| compound | symmetry | case | method | energy relative to the unstrained cell [meV/atom] | mean in-plane stress, positive in tension [GPa] |
|---|---|---|---|---|---|
| InGa3TeSe3 | P3m1, trigonal | (0001) in-plane biaxial strain of -1.6% | PET-OMAD-S+D3(BJ) (machine-learned potential) | 4.139 | -1.689 |
| Fe3Ni4 | C2/m | -2% biaxial strain in the (100) plane | PET-OMat-S (machine-learned potential) | 7.888 | -5.873 |